{"formula": "Y9Mg4Co", "sg": "P63/mmc", "xc": "DFT (r2SCAN)", "magnetic moment [Bohr magnetons per atom]": 0.1}
{"formula": "La5Pd2Ga3", "sg": "Cmcm", "xc": "DFT (r2SCAN)", "magnetic moment [Bohr magnetons per atom]": 0.0}
{"formula": "orthorhombic Zn2Ca2Si3", "sg": "Cmcm, No. 63", "xc": "DFT (r2SCAN)", "magnetic moment [Bohr magnetons per atom]": 0.0}
{"formula": "tetragonal Pt4YCa3", "sg": "I4/mmm, No. 139", "xc": "DFT (r2SCAN)", "magnetic moment [Bohr magnetons per atom]": 0.0}
{"formula": "rhombohedral Bi2GeS4", "sg": "R-3m, No. 166", "xc": "HSE06+D3", "magnetic moment [Bohr magnetons per atom]": 0.0}
{"formula": "rhombohedral W6NdS8", "sg": "R-3, No. 148", "xc": "r2SCAN+rVV10", "remark": "4f moments left out", "magnetic moment [Bohr magnetons per atom]": 0.0}
{"formula": "monoclinic Al4BaO7", "sg": "C2/c, No. 15", "xc": "hybrid DFT (HSE06)", "magnetic moment [Bohr magnetons per atom]": 0.0}
{"formula": "monoclinic Pd7Pr3As4", "sg": "C2/m, No. 12", "xc": "DFT (r2SCAN)", "remark": "4f moments left out", "magnetic moment [Bohr magnetons per atom]": 0.0}
{"formula": "ZrGeO4", "sg": "Cmmm", "xc": "DFT (r2SCAN)", "magnetic moment [Bohr magnetons per atom]": 0.0}
{"formula": "fluorite-type RaF2", "xc": "DFT (r2SCAN)", "magnetic moment [Bohr magnetons per atom]": 0.0}
{"formula": "RbCdScTe3", "sg": "Cmcm", "xc": "r2SCAN+rVV10", "magnetic moment [Bohr magnetons per atom]": 0.0}
{"formula": "monoclinic Ga2Ba6O", "sg": "P2_1/c, No. 14", "xc": "hybrid DFT (HSE06)", "remark": "the magnetic order is undecided", "magnetic moment [Bohr magnetons per atom]": 0.2}